First-principles data

| Formula | Case | Theory | Remark | Result |
|---|---|---|---|---|
| short-circuited metal-insulator-metal stack (metal: Al(111), insulator: wurtzite AlN(0001)) | 8 cation planes thick, fcc Al strained to fit the film, abrupt single-domain model, polarized from bottom to top, with one N vacancy in the layer of cation plane 4 from the bottom, one per 58 Å², neutral cell, planes counted from the interface that the polarization points away from | r²SCAN+rVV10 | not checked against measurements; an electrode reconstructed | out-of-plane polar shift between the cation and anion sublattices at cation layer 7 0.62 Å; out-of-plane polar shift between the cation and anion sublattices at cation layer 8 0.65 Å |
| wurtzite-type Al<sub>0.67</sub>Sc<sub>0.33</sub>N(0001) capacitor with Ti-terminated TiN(111) electrodes at zero bias | 8 cation planes thick, ordered alloy with zigzag chains of the rarer cation, rock-salt TiN strained to fit the film, abrupt single-domain model, polarized from bottom to top, with one added N atom in the bottom electrode, one per 55 Å², neutral cell, planes counted from the interface that the polarization points away from | r²SCAN+rVV10 | not checked against measurements; the electrode is strained by up to 5.6%; an electrode reconstructed; the added atom left the layer that it was put in | out-of-plane polar shift between the cation and anion sublattices at cation layer 7 0.95 Å; out-of-plane polar shift between the cation and anion sublattices at cation layer 8 0.99 Å |
| SrNbO<sub>3</sub>(001)/wz-GaN(0001)/SrNbO<sub>3</sub>(001) heterostructure in short circuit with NbO<sub>2</sub> electrode termination at both interfaces | 8 cation planes thick, cubic perovskite SrNbO3 strained to fit the film, single domain, planes counted from the interface that the polarization points away from | r²SCAN+rVV10 | not checked against measurements; an interface reacted | out-of-plane polar shift between the cation and anion sublattices at cation layer 7 0.65 Å; out-of-plane polar shift between the cation and anion sublattices at cation layer 8 0.21 Å |
| a shorted capacitor of tetragonal (P4mm) PbZr0.5Ti0.5O3 (001) between V(001) electrodes | 17 cation planes thick, ending in (Zr,Ti)O2, ordered alloy, bcc V strained to fit the film, abrupt single-domain model, planes counted from the interface that the polarization points away from | r²SCAN+rVV10 | not checked against measurements; the electrode is strained by up to 5.3% | out-of-plane polar shift between the cation and anion sublattices at cation layer 7 0.36 Å; out-of-plane polar shift between the cation and anion sublattices at cation layer 8 0.48 Å; out-of-plane polar shift between the cation and anion sublattices at cation layer 9 0.35 Å; out-of-plane polar shift between the cation and anion sublattices at cation layer 10 0.47 Å; out-of-plane polar shift between the cation and anion sublattices at cation layer 11 0.35 Å; out-of-plane polar shift between the cation and anion sublattices at cation layer 12 0.47 Å |